First-principles data

rhombohedral Zn4HgSe3Te2 [No. 160] was studied in SevenNet-l3i5 (machine-learned potential) (remark: without LO-TO splitting), where its top optical phonon equals 202 cm⁻¹.